First-principles data

AlGa4 (P4/nbm) (on the lattice of InGa4) was studied in PBEsol, where its average nearest-neighbor distance equals 2.738 Å. Within PET-OMat-S (machine-learned potential), BaIP (#9) is found to have an average volume per atom of 37 Å³ per atom.